compound	symmetry	system	functional	result
GaAl5As6	P-4m2	-	r2SCAN	a 4.016 Å; lattice constant c 17.00 Å
MnAl$_{12}$	Im$\bar{3}$	Pb substituting for Al, on 1 of 24 sublattice sites	r2SCAN	a 7.502 Å; mean distance between the dopant and its 11 nearest neighbours 2.907 Å; lattice volume change on a per-atom basis 3.392 %
Ta$_4$InC$_2$As	P$\bar{6}$m2	Sb substituting for As, on 1 of 4 sublattice sites	r2SCAN	a 3.246 Å; lattice constant c 13.23 Å; mean distance between the dopant and its 6 nearest neighbours 2.737 Å; lattice volume change on a per-atom basis 1.223 %
ordered Sn$_{0.2}$Ge$_{0.4}$Si$_{0.4}$	P$\bar{1}$	Pb substituting for Sn, on 1 of 6 sublattice sites	r2SCAN	a 4.073 Å; unit cell dimension b 5.759 Å; lattice constant c 10.75 Å; mean distance between the dopant and its 4 nearest neighbours 2.680 Å; lattice volume change on a per-atom basis 0.498 %